| compound | symmetry | system | theory | remark | result |
|---|---|---|---|---|---|
| Y<sub>2</sub>Zr<sub>2</sub>PbSb | Imma | - | HSE | doubtful | E<sub>mix</sub> (ref. YZrPb and YZrSb, both P4/nmm) -3.844 meV atom⁻¹ |
| Ta<sub>2</sub>Se<sub>5</sub> | C2/c | - | GGA-PBEsol | - | E<sub>form</sub> -0.5 eV/atom |
| beta-HgS | F-43m | +3% biaxial strain in the (001) plane, other dimensions held | r²SCAN | - | lowest zone-center optical phonon frequency (negative if imaginary) 126.1 cm⁻¹ |
| Hf<sub>2</sub>W<sub>3</sub> | R-3m | on the lattice of Ti2W3 | OFR2 | - | electronic DOS in a window of about ±0.2 eV centered on the Fermi energy 0.805 states/eV per atom |